Computed values

rev-vdW-DF2 gives MoH(EtCp)2 adsorbed on Mo(110) a shortest bond between an Mo atom of the adsorbate and an Mo atom of the surface of 2.65 Å, a shortest C–Mo bond length between adsorbate and surface of 2.17 Å, a shortest H–Mo bond length between adsorbate and surface of 1.89 Å, a length of the longest C-C bond within the adsorbed species of 1.53 Å, a d$_{max}$(Mo-C) within the adsorbate of 2.43 Å and an intra-adsorbate C–H bond length of 1.14 Å.